| Crystal | Case | Method | Remark | log10 of the site-normalised net rate (s⁻¹) at 150 °C, parallel reactions not considered | log10 of the site-normalised net rate (s⁻¹) at 250 °C, parallel reactions not considered | log10 of the site-normalised net rate (s⁻¹) at 350 °C, parallel reactions not considered |
|---|---|---|---|---|---|---|
| a-SiO<sub>2</sub> with an OH site density of 4.1 sites/nm² | reaction Ru(dmbd)(CO)3 → Ru(dmbd)(CO)2* + CO (Ru(dmbd)(CO)3 = tricarbonyl(2,3-dimethylbutadiene)ruthenium) at a full inhibitor layer of butylphosphonic acid (bound by BuPO3H2 + OH* → PC4H10O3* + H2O; 3.4 per nm²), less one molecule per cell,, 10 Pa gas pressure, 1.45 nm² cell | transition-state theory on HSE06-D3(BJ)//r2SCAN+rVV10 | not checked against measurements; a spectator ligand has slipped on or left its metal; from a constrained structure, not a true saddle; one patch of a glass that a learned potential made; the constraint may raise the top; the slab has a lower form; the true top may be higher; with estimated vibrations | -26.5 | -21.6 | -18.3 |